First-principles data

Within PBE0, CsRbSiO3 (C2/m) is found to have an optical permittivity ε_opt of 2.48, a frequency of the lowest Γ-point optical mode of -10 cm-1 and a highest zone-centre vibrational frequency including the LO shift of 1087 cm-1.

Tl4GeSe4 (P-421c) was studied in DFT-HSE06, where its ΔE_f equals -0.43 eV atom⁻¹.

Within GW (G0W0@r2SCAN), monoclinic InO(NO3) (No. 13) (start: r²SCAN) is found to have a theoretical band-gap energy of 4.94 eV.

monoclinic Ta3Mo3N4 (No. 8) was studied in DFT-r2SCAN, where its modulus of rigidity (G) equals 188 GPa and its E equals 474 GPa.